| Crystal | Symmetry | Method | Result |
|---|---|---|---|
| Cs6OI2 | Fm-3m | r2SCAN+rVV10 | ρ 3.67 g/cc; cohesion energy 2.25 eV per atom; electronic density of states at the Fermi level N(EF) 0.348 per eV per atom |
| U5As2S3 | #166 | DFT-r2SCAN | ρ 10.26 g/cc; ΔE vs. competing phases 16 meV/atom; cohesion energy 5.72 eV per atom; electronic density of states at the Fermi level N(EF) 0.86 per eV per atom |
| MgV3O4 | #47 | r2SCAN+U | ρ 5.05 g/cc; ΔE vs. competing phases 15 meV/atom |
| ThMnCuGe2 | I-4m2 | DFT-r2SCAN | ρ 9.02 g/cc; cohesion energy 4.69 eV per atom; electronic density of states at the Fermi level N(EF) 0.37 per eV per atom |